First-principles data

(101)-oriented alpha-cristobalite SiO$_{2}$ with 4.9 Q3 Si-OH surface sites per nm², band of the Si-O stretch of OH bonded to Si (one mode per cell) at the reacting site before the step O-HfCl(OH)2* + H2O → O-Hf(OH)3* + HCl (earlier: HfCl4 binds at O-H and loses Cl as HCl, then H2O replaces the grafted group's Cl with OH, releasing HCl (twice)), 1.6 nm² cell
functional: DFT-PBEsol
remark: such values missed their lab check in r2SCAN+rVV10
ω$_{harm}$: 941 cm⁻¹